{"compound": "Be5STe4", "space_group": "R3m, #160", "system": "biaxial ε∥ = -1%, (10-10) plane", "method": "HSE", "remark": "without LO-TO splitting", "highest Γ-point phonon frequency [cm-1]": 611}
{"compound": "MgCdZn2Te4", "space_group": "R3m, #160", "method": "r²SCAN", "remark": "without LO-TO splitting", "highest Γ-point phonon frequency [cm-1]": 274}
{"compound": "YTiB4", "space_group": "Immm, #71", "method": "GGA-PBEsol", "remark": "without LO-TO splitting", "highest Γ-point phonon frequency [cm-1]": 801}
{"compound": "ZrTe2", "space_group": "R-3m, #166", "system": "biaxial ε∥ = -0.5%, (0001) plane", "method": "rVV10", "remark": "without LO-TO splitting", "highest Γ-point phonon frequency [cm-1]": 202}
{"compound": "GeSi7", "space_group": "R3", "method": "PET-OMAD-S (machine-learned potential)", "remark": "without LO-TO splitting", "highest Γ-point phonon frequency [cm-1]": 456}
{"compound": "AlB2-type ZrB2", "system": "biaxially strained by +1% in the (10-10) plane, cell otherwise fixed", "method": "HSE", "remark": "without LO-TO splitting", "highest Γ-point phonon frequency [cm-1]": 797}
{"compound": "Ti4TaMo3Al2", "space_group": "P4mm, #99", "method": "MACE-MPA-0 (machine-learned potential)", "remark": "without LO-TO splitting", "highest Γ-point phonon frequency [cm-1]": 279}
{"compound": "InGa3AlSb5", "space_group": "R3m", "system": "+2% biaxial strain in the (0001) plane", "method": "PET-OMat-S (machine-learned potential)", "remark": "without LO-TO splitting", "highest Γ-point phonon frequency [cm-1]": 304}
{"compound": "HfPdAgSn", "space_group": "F-43m", "system": "on the lattice of HfPdAgAl", "method": "GGA-PBEsol", "remark": "without LO-TO splitting", "highest Γ-point phonon frequency [cm-1]": 167}
{"compound": "Ge2As2Te5", "space_group": "P-3m1, #164", "system": "biaxially strained by -2.4% in the (10-10) plane, cell otherwise fixed", "method": "rVV10", "remark": "without LO-TO splitting", "highest Γ-point phonon frequency [cm-1]": 183}
{"compound": "CoSn2", "space_group": "I4/mcm", "system": "+2.4% uniaxial strain along [100]", "method": "HSE", "remark": "without LO-TO splitting", "highest Γ-point phonon frequency [cm-1]": 233}
{"compound": "HgZn5S4Te2", "space_group": "R3", "method": "PET-OMAD-S (machine-learned potential)", "remark": "without LO-TO splitting", "highest Γ-point phonon frequency [cm-1]": 315}
{"compound": "LiY2AuO2Te2", "space_group": "P-4m2", "method": "PET-OMat-S (machine-learned potential)", "remark": "without LO-TO splitting", "highest Γ-point phonon frequency [cm-1]": 460}
{"compound": "RbSc2Cl7", "space_group": "Cmmm", "system": "+3% biaxial strain in the (001) plane, other dimensions held", "method": "GGA-PBEsol", "remark": "without LO-TO splitting", "highest Γ-point phonon frequency [cm-1]": 268}
{"compound": "Co3V2O8", "space_group": "P-1, #2", "method": "HSE", "remark": "without LO-TO splitting", "highest Γ-point phonon frequency [cm-1]": 925}
{"compound": "ZnLa3O", "space_group": "Pm-3m, #221", "system": "same cell size and shape as MgLa3O", "method": "GGA-PBEsol", "remark": "without LO-TO splitting", "highest Γ-point phonon frequency [cm-1]": 345}